Simulation summary

* Mg2AuSn (#123), (110) surface plane, film thickness 6.9 Å: r²SCAN (remark: doubtful) density of states within about 0.2 eV of the Fermi energy 0.448 states/eV per atom
* Sc6AlN7 (#12): LDA (remark: doubtful: the gap is so narrow that the bands may be crossed or inverted) calculated band-gap energy 0.08 eV
* CaLa3Ti4O12 (Pm), F substituting for O (site 7 of 8), 1 in 24: AM05 (remark: doubtful: it includes the strain energy of another functional's geometry) substitution energy E_sub 1.07 eV
* Ba3SrRh4Co4Sn8 (#107): r2SCAN+rVV10 density of states within about 0.4 eV of the Fermi energy 0.795 states/eV per atom, E_mix (ref. BaRhCoSn2 and SrRhCoSn2, both P4/nmm) 1.518 meV atom⁻¹